First-principles data

Formula, Method, Remark, Result
Fm-3m ScN(100) on F-43m SiC(110), r2SCAN+rVV10, -, interface separation energy 1.15 J/m²; d_min (film–substrate) 1.92 Å; dipole potential step across the interface -1.95 eV
Fm-3m cobalt(111)/Fm-3m lead fluoride (111) interface, r2SCAN+rVV10, this method failed a lab check: work of separation, interface separation energy 0.844 J/m²